First-principles data

With LDA, we obtain for the Sc-Cu-Cd compound ScCu₄Cd [F4̄3m, #216] (+2.4% biaxial strain in (110), no Poisson relaxation) a density of electronic states g(E) within roughly 0.2 eV on either side of the Fermi level of 0.490 states/eV per atom, a strain energy Es of 15.93 meV/atom and a ⟨σ∥⟩ (tension positive) of 7.469 GPa.

With r2SCAN, we obtain for the calcium zinc oxide Ca₂ZnO₃ [Immm, #71] an atomic volume of 12 Å³ per atom.

Calculations on Na₂CuAsTe₄ [I4̄2m, #121] with r2SCAN+SOC yield a calculated E_gap of 0.0 eV.

Calculations on SrH₂PbO₂BrCl [Cm, #8] (+3% strain along the [100] axis, no transverse cell relaxation) with r2SCAN yield a static dielectric constant κ of 13.

Calculations on the magnesium lead oxide Mg₆PbO₈ [Fm3̄m, #225] with r2SCAN yield a static dielectric constant κ of 11.

With LDA, we obtain for Cu4SnSiS6 [Cm] (-3.6% biaxial strain in the (001) plane) a strain energy Es of 24.86 meV/atom and a ⟨σ∥⟩ (tension positive) of -6.294 GPa.

With r2SCAN, we obtain for the V-In compound V₂In [I4/mmm, #139] ((001) in-plane biaxial strain of -1%) a lowest zone-center optical phonon frequency (negative if imaginary) of 165.8 cm^-1.

Calculations on ordered Ta₀.₆Nb₀.₄ [I4/mmm, #139] with HSE06 yield a density of electronic states g(E) within roughly 0.2 eV on either side of the Fermi level of 1.173 states/eV per atom.